DFT results

Ag1 Cl4 Cu1 (No. 15)
functional: r²SCAN+rVV10
energy above hull: 13 meV/atom
cohesive energy: 2.77 eV/atom
density: 3.76 g/cm³

Ag1 La1 Sn2 (No. 63)
functional: DFT-r2SCAN
unscreened plasma energy of free electrons: 3.44 eV
least unscreened plasma energy over polarisations: 2.16 eV
lowest plasmon: 12.17 eV
plasmonic quality −ε1/ε2 at 633 nm: 0.10
sunlight absorbed by an opaque piece: 41 %
daylight through a 10 nm film: 25 %

quadruple perovskite PrCu3Mn4O12 (Im-3)
functional: r²SCAN+U
site moments without 4f moments (Cu): -0.68 μB
site moments without 4f moments (Mn): 2.90 μB
site moments without 4f moments (O): -0.10 μB

H4 Li1 Na2 Rh1 (No. 63)
functional: r²SCAN + SOC
valence spin splitting: 0.00 meV
valence spin splitting coefficient α: 0.00 eV Å
conduction spin splitting: 0.00 meV
conduction spin splitting coefficient α: 0.00 eV Å

As1 Hg1 (No. 166)
functional: r²SCAN+rVV10
theoretical least direct gap: 0.86 eV
theoretical band gap with spin-orbit coupling: 0.07 eV
theoretical least direct gap with spin-orbit coupling: 0.80 eV

C1 Ru2 Si1 Y1 (No. 63)
functional: DFT-r2SCAN
interband ε2 (3 eV): 16
interband ε2 (5 eV): 8.9

Ge2 O8 Ta1 Y1 (No. 119)
functional: DFT-r2SCAN
electron density of states mass: 3.6 m_e
effective density of conduction states at 300 K: 1.7e+20 per cm³
distance to the next conduction band: 0.84 eV
hole mass: 3.2 m_e
hole density of states mass: 5.0 m_e
effective density of valence states at 300 K: 2.8e+20 per cm³

YPt2Al2 (P4/nmm)
functional: DFT-r2SCAN
interband ε2 (0.5 eV): 96
interband ε2 (0.75 eV): 55
interband ε2 (1 eV): 38
interband ε2 (1.25 eV): 28
interband ε2 (1.5 eV): 23
interband ε2 (2 eV): 13